Compound; Space group; Case; Theory; Remark; Result
beta-Si3N4; P63/m; C on Si's site next to O on N's site, in its lowest form at each charge; DD-r2SCAN; not checked against measurements; "relaxation volume ΔV_rel of the +1 charge state, Fermi energy at the valence band edge -6.2 Å^3; relaxation volume (charge state +1, electron reservoir at the CBM) -3.9 Å^3; biaxial strain coefficient of the formation energy ((001) plane, tensile strain positive) in charge state +1, Fermi energy at the valence-band maximum 19 meV/%; strain derivative of the defect formation energy for uniaxial stress along [100] (tensile strain positive), charge state +1, EF at the VBM, minimum over defect orientations -58 meV/%; max ∂E_form/∂ε for [100] uniaxial stress, tension positive, maximum taken over orientations, charge state q = +1, εF = VBM 115 meV/%"
ReO2Cl2 → ReOCl2 + O (gas phase); -; -; r2SCAN-D4//ωB97X-D3(BJ); not checked against measurements; dissociation energy at 0 K 6.06 eV